Ga$_{3}$BAs$_{4}$ (space group P$\bar{4}$3m, No. 215) by PET-OMat-S (machine-learned potential) => energy relative to the composition-weighted average of GaAs and BAs in their F$\bar{4}$3m forms 108.7 meV atom⁻¹